At the DFT-r2SCAN level, the Si(001)–TaSn2 interface shows an interfacial energy σ of 0.96 J/m^2.
At the r²SCAN+rVV10 level, 4H SiC(11-20) grown on rhombohedral Ga2O3(01-12) shows a W_sep of 3.80 J/m^2, a shortest interatomic distance across the interface of 1.67 Å and an interfacial dipole of 0.81 eV.
At the r²SCAN+rVV10 level, hexagonal WS2(0001) grown on rhombohedral TlBiS2(0001) shows a W_sep of 0.22 J/m^2, a shortest interatomic distance across the interface of 3.29 Å and an interfacial dipole of 0.05 eV.
According to r²SCAN+rVV10 with HSE06 band edges, cubic YPd3(110)/tetragonal AgInS2(110) (remark: this method failed a lab check: a barrier's change between two metals on one substrate) has an electron Schottky barrier of 0.18 eV and a hole Schottky barrier of 1.27 eV.
At the DFT-r2SCAN level, the Ge(110)–PdSb interface shows an interfacial energy σ of 0.49 J/m^2.
At the r²SCAN+rVV10 level, 4H SiC(11-20) grown on eulytite-type Bi4Ge3O12(100) shows a W_sep of 2.48 J/m^2, a shortest interatomic distance across the interface of 1.63 Å and an interfacial dipole of -0.26 eV.
According to DFT-HSE06, Si in place of Ge at the interface of Al(001) on Ge(001) (1.55×10¹⁴ per cm²) (remark: an idealized interface; the same calculation in r2SCAN failed its lab check) has a site energy w.r.t. the main interface site (substitutional, bulk-like Ge) of -0.02 eV, a site energy when replacing a host atom in the third germanium atomic layer, with the main interface site taken as zero of 0.00 eV and a ΔE vs. main interface site (Ge site, atomic layer 1 of Ge) of 0.02 eV.
According to r²SCAN+rVV10, Pd(111) on BaSO4(001) (baryte structure) (remark: this method failed a lab check: a work of adhesion's change between two substrates) has a W_sep of 0.57 J/m^2, a min(W_sep, 2γ_metal) of 0.57 J/m^2 and a contact angle of 134 deg.
According to r²SCAN+rVV10, monoclinic TaAs2(10-1) grown on tetragonal CoPt(101) has a W_sep of 2.34 J/m^2, a shortest interatomic distance across the interface of 2.36 Å and a contact potential difference Φ(TaAs2) − Φ(CoPt) of 0.22 eV.
According to r²SCAN+rVV10, tetragonal ZrS(001) grown on L21 Co2FeAl(100) has a W_sep of 2.28 J/m^2, a shortest interatomic distance across the interface of 2.09 Å and a contact potential difference Φ(ZrS) − Φ(Co2FeAl) of -0.89 eV.
At the r²SCAN+rVV10 level, fcc Pt(111) grown on orthorhombic TiGe2(111) shows a W_sep of 3.60 J/m^2, a shortest interatomic distance across the interface of 2.31 Å and a contact potential difference Φ(Pt) − Φ(TiGe2) of 1.34 eV.
At the r²SCAN+rVV10 with HSE06 band edges level, Im-3m Ta(110) on I-42d CdGeAs2(110) (remark: this method failed a lab check: a barrier's change between two metals on one substrate) shows an electron Schottky barrier of -0.22 eV and a hole Schottky barrier of 0.67 eV.
According to r²SCAN+rVV10, rhombohedral KPrS2(0001) grown on hexagonal ZnS(10-10) [4H polytype] has a W_sep of 0.17 J/m^2, a shortest interatomic distance across the interface of 3.21 Å and an interfacial dipole of -0.83 eV.
According to r²SCAN+rVV10 with HSE06 band edges, c-BN(100)/monoclinic BiVO4(010) has a valence band offset E_v(BN) − E_v(BiVO4) of 0.23 eV and a conduction band offset E_c(BN) − E_c(BiVO4) of 2.88 eV.
At the r²SCAN+rVV10 with HSE06 band edges level, ZrSSe on PtTe2 (remark: unreliable, as it has next to no gap) shows a conduction band offset E_c(ZrSSe) − E_c(PtTe2) of -0.673 eV.
At the r²SCAN+rVV10 with HSE06 band edges level, monoclinic NbAs2(001)/trigonal Te(10-10) (remark: this method failed a lab check: a barrier's change between two metals on one substrate) shows an electron Schottky barrier of 0.24 eV and a hole Schottky barrier of 0.17 eV.